According to DFT (r2SCAN), the N(Si)-As(Si) complex in diamond cubic elemental silicon (Fd-3m) (defect charge of 0) (remark: such values missed their lab check; one k-point can split like atoms by about 0.3 eV; the frozen core may make Si's shifts 10 to 20% too large) has an initial-state Si 2p binding-energy shift from the perfect crystal (mean over 3 atoms 2.5 Å from the defect's centre) of 0.84 eV, an initial-state Si 2p binding-energy shift from the perfect crystal (mean over 3 atoms 3.3 Å from the defect's centre) of 0.21 eV, an initial-state Si 2p binding-energy shift from the perfect crystal (mean over 5 atoms 3.7 Å from the defect's centre) of 0.14 eV and an initial-state Si 2p binding-energy shift from the perfect crystal (mean over 3 atoms 4.5 Å from the defect's centre) of -0.14 eV.